Calculated properties

formula; space group; functional; computed band gap [eV]
Ti2MoNi intermetallic; P4/mmm; PBEsol; 0.00